DFT results

Cs2ZrI6 in Fm-3m, element: Cs / r2SCAN+rVV10 / minimum r2SCAN+vdW frequency of the Γ-point optical and cell-doubling zone-boundary phonons 17 1/cm